Calculated properties

| formula | space group | theory | remark | result |
|---|---|---|---|---|
| ordered Sr0.5Ba0.5RuO3 | Fm-3m, cubic | DFT-PBE | doubtful | net moment 0.4 μB/atom |
| Hf7NbSi8 | Pmmm, orthorhombic | DFT (r2SCAN) | - | volume 17 Å³/atom |